When a Pbcn ZrO2 (100) slab in vacuum (6 cation layers) (1 oxygen per 29 Å² of each face exchanged for 2 fluorine apiece, indices for lattice parameters 5.0, 5.6 and 5.2 Å) is calculated with r2SCAN on r2SCAN+rVV10 geometries (remark: not checked against measurements), the total energy of the corresponding bulk phase relative to the bulk m-phase (P21/c) is 125.9 meV per cation. When a Pbcn HfO2 (010) slab in vacuum (6 cation layers) (indices for (a, b, c) = (4.9, 5.7, 5.2) Å, 1 H2O(ads) per 25 Å² on each side) is calculated with r2SCAN+rVV10 (remark: not checked against measurements), the total energy of the corresponding bulk phase relative to the bulk m-phase (P21/c) is 120.4 meV per cation.